Calculated properties

According to HSE06+D3(BJ), a 2D form of monoclinic WMo2S5Te [Cm, monoclinic] (2 layers) has a calculated energy band gap of 1.2 eV.
At the mBEEF level, Au substituting for Zn in MgHg2ZnTe4 [P3m1] (1 in 4) (remark: doubtful: it includes the strain energy of another functional's geometry) shows a substitution energy E_sub of 1.0 eV.
At the HSE level, Ir_i (q = 0) in rhombohedral Sc6IrO12 [R-3, rhombohedral] (38-atom cell, from the pure elements) (remark: doubtful: it includes the strain energy of another functional's geometry) shows a ΔEf of 0.7 eV.
According to r²SCAN, K_Ba in tetragonal Ba3Mg4Zn4 [I-42m, tetragonal] (1 in 9) has a DOS within ~0.4 eV of EF of 0.757 states/eV per atom.
According to r2SCAN+D3(BJ), a neutral Nb interstitial in K2NbCl6 [P-3m1] (27-atom cell) has a largest displacement magnitude among host-lattice atoms of 0.487 Å.
At the GGA-PBEsol level, the (11-20) face of trigonal Sn3Ge4C [P3m1, trigonal] (6.1 Å film) shows a surface energy per unit area of 0.5 J/m^2.
At the r²SCAN level, HfZrCr4 [F-43m] shows a length of lattice vector a of 7.081 Å.
At the SCAN level, V_Sn (q = 0) (site 1 of 3) in monoclinic ordered Sn0.25Si0.75 [Pm, monoclinic] (24-atom cell, Si-rich) (remark: doubtful: it includes the strain energy of another functional's geometry) shows a ΔEf of 1.4 eV.
According to OFR2, L12 NbRu3 [Pm-3m, cubic] has a DOS within ~0.4 eV of EF of 1.111 states/eV per atom.
At the GGA-PBEsol level, the (11-20) face of trigonal LiBaAlF6 [P312, trigonal] (5.1 Å film) shows a calculated energy band gap of 6.3 eV.
According to GGA-PBEsol, cubic BaCu3S3 [Pm-3n, cubic] has a DOS within ~0.4 eV of EF of 0.312 states/eV per atom.
At the GGA-PBEsol level, CdIrAl2 [Cmcm] shows a DOS within ~0.4 eV of EF of 0.332 states/eV per atom.
At the GGA-PBEsol level, monoclinic BeHg5Te6 [Cm, monoclinic] (remark: without LO-TO splitting) shows a highest optical phonon frequency at Γ of 401 cm⁻¹.
According to r2SCAN+SOC, tetragonal Au4Ag [I4/mmm, tetragonal] has a DOS within ~0.4 eV of EF of 0.253 states/eV per atom.
According to HSE, Mg3CdZn4O8 [P3m1] has a calculated widest DOS gap near the Fermi level EF of 2.133 eV and a calculated HOMO-LUMO gap of 2.133 eV.
At the GAM level, a neutral S vacancy (site 4 of 5) in TiPt4S10 [P-3m1] (45-atom cell, from the pure elements) (remark: doubtful: it includes the strain energy of another functional's geometry) shows a ΔEf of 0.7 eV.
According to GGA-PBEsol, a film, in (100) orientation, of ZrPd2Cu (about 8 Å thick ({110} on the underlying tetragonal axes), with Ag for the outermost Cu) has a DOS within ~0.2 eV of EF of 0.861 states/eV per atom.
According to HSE06+D3, monoclinic HfS2Cl2 [C2/m, monoclinic] has a volume of 24 Å3/atom.
At the HSE03 level, the (100) face of tetragonal Mn2Zr2CGe2 [I4/mmm, tetragonal] (5.7 Å film) shows a DOS within ~0.2 eV of EF of 0.457 states/eV per atom, a spin polarisation near the Fermi level of -24.94 % and a maximum site-projected spin moment of 3.957 μB.
According to PET-OMAD-S (machine-learned potential), orthorhombic MoW3Ru10Cu2 [Imm2, orthorhombic] has an enthalpy of formation of 0.0 eV/atom.
According to HSE12s, the (110) face of tetragonal Nb8Ir [I4/mmm, tetragonal] (20.5 Å film) has a DOS within ~0.2 eV of EF of 0.751 states/eV per atom.
According to GGA-PBEsol, V_P (q = 0) (site 4 of 7) in rhombohedral InGaAl5P7 [R3m, rhombohedral] (42-atom cell) (remark: doubtful: the moment doesn't fit the electron count, so bands are partly filled on this k-mesh) has a calculated widest DOS gap near the Fermi level EF of 0.310 eV and a calculated HOMO-LUMO gap of 0.000 eV.
According to HSE, the (010) face of monoclinic FrSeO2F [P21/m, monoclinic] (9.9 Å film) has an ionization energy of 7.3 eV.
At the r²SCAN level, the (11-20) face of hexagonal ScAgSn [P-6m2, hexagonal] (11.7 Å film) shows a WF of 4.3 eV.